Within HSE06 hybrid DFT, a (110)-oriented Al3Ga2O8 surface [C2/m, monoclinic] (14.5 Å slab) (remark: doubtful: it includes the strain energy of another functional's geometry) is found to have a surface energy γ of 1.7 J/m².
Within r²SCAN+SOC, an antimony dopant on a germanium site in Cr3Si-type V3Ge (1/8 substitution) is found to have a DOS near EF (about ±0.4 eV) of 1.137 states/eV per atom.
A selenium dopant on a sulfur site (site 2 of 2) in potassium hydrosulfide (KHS) [Pmc2_1, orthorhombic] (1/8 substitution) was studied in GW (G₀W₀@r²SCAN), where its calculated largest gap near EF equals 5.588 eV and its calculated HOMO-LUMO energy gap ΔEHL equals 5.588 eV.
Within vdW-DF-cx, a platinum dopant on a gold site (5-fold site) in Al4Au2YSi [P4/nmm, tetragonal] (1/8 substitution) (remark: doubtful: it includes the strain energy of another functional's geometry) is found to have a substitutional energy of -1.4 eV.
Within HISS, a neutral magnesium-on-germanium antisite in Ag2MgGeTe4 [I-42m, tetragonal] (periodic cell with 32 atoms) (remark: doubtful) is found to have a calculated largest gap near EF of 0.676 eV.
Ag2Au5 [C2/c, monoclinic] was studied in r2SCAN meta-GGA, where its E_f equals 0.0 eV per atom.
ordered Hf0.5Ti1.5CN [P4mm, tetragonal] was studied in vdW-DF-C09 (remark: doubtful: it includes the strain energy of another functional's geometry), where its E_f equals -1.6 eV per atom.
A tellurium dopant on a bromine site in HPbSeBr [C2/m, monoclinic] (1/6 substitution) was studied in DD-RSH-CAM, where its calculated largest gap near EF equals 1.721 eV, its calculated HOMO-LUMO energy gap ΔEHL equals 0.000 eV, its total magnetization of the cell equals 1 Bohr magnetons and its largest local spin magnetic moment μ_spin equals 0.407 Bohr magnetons.
a (100)-oriented gamma-tellurium dioxide surface (8.6 Å slab) was studied in r²SCAN+D4, where its surface energy γ equals 0.7 J/m².
a (110)-oriented AgAuMg2 surface [Fm-3m, cubic] (9.2 Å slab) was studied in HSE06 hybrid DFT (remark: doubtful), where its E_vac − EF equals 4.0 eV.
A neutral Pt interstitial in Pt2PdF9 [P321] (36-atom cell, from the pure elements) was studied in optB88-vdW (remark: doubtful: it includes the strain energy of another functional's geometry), where its energy of formation equals 1.5 eV.
Within HSE06 hybrid DFT, a neutral vacancy on the phosphorus sublattice (site 3 of 5) in AlIn5NP5 [Cm, monoclinic] (pure-element reservoirs, 24-atom supercell) (remark: doubtful: it includes the strain energy of another functional's geometry) is found to have an energy of formation of 2.7 eV.